Computed values

Cu7Al (space group Fm-3m), neutral Cu vacancy (next to 2 Al and 10 Cu), 32-atom cell, Cu-rich / MS-B86bl (remark: doubtful: it includes the strain energy of another functional's geometry) / ΔEf: 1.21 eV
(010)-oriented ScSbTe surface (space group Pnma, orthorhombic), film 8.1 angstroms in thickness / optB88-vdW / N(E) within ~0.2 eV of EF: 0.238 states/eV per atom
Cu2Al, (001) film, about 8 Å thick ({0001} on the underlying hexagonal axes), with Ti for the outermost Al / DFT-PBEsol / mean nearest-neighbour (NN) spacing: 2.507 Å / z_max − z_min of the atomic positions: 6.640 Å / shortest interatomic distance between a substituted site and the remainder of the film: 2.564 Å
MgY3Cu8 (space group Cm, monoclinic), neutral missing Y atom (next to 12 Cu, 1 Mg and 3 Y), 36-atom supercell, referenced to the pure elements / DFT-HSE06 (remark: doubtful: it includes the strain energy of another functional's geometry) / ΔEf: 0.39 eV
(010)-oriented Cu2AsSe2S surface (space group Cmc21, orthorhombic), film 7.3 angstroms in thickness / DFT-HSE06 / WF: 5.89 eV
(010)-oriented Ni3Cu surface (space group C2/m, monoclinic), film 6.2 angstroms in thickness / HISS (remark: doubtful) / WF: 4.21 eV
BaIr2In9 (space group P6/mmm, hexagonal) / DFT-PBEsol / N(E) within ~0.4 eV of EF: 0.263 states/eV per atom
ZrCoC (space group P-62m, hexagonal), neutral C self-interstitial, 27-atom supercell, referenced to the pure elements / PET-OMat-S (machine-learned potential) / ΔEf: 0.32 eV
Ga7N3As4 (space group R3), O substituting for N, 1 in 6 / DFT-r2SCAN / energy of substitution: -1.24 eV
Ga6Sn (space group P4/nbm, tetragonal) / MACE-MPA-0 (machine-learned potential) (remark: without LO-TO splitting) / top zone-centre optical mode: 196 cm^-1
Sn6GeSi5 (space group Pm, monoclinic) / optB88-vdW / N(E) within ~0.4 eV of EF: 0.082 states/eV per atom
ordered Hf0.5Zr1.5CS (space group P3m1, trigonal), Br replacing S (next to 3 Hf and 3 Zr), substituted fraction x = 1/8 / BEEF-vdW / energy of substitution: 2.28 eV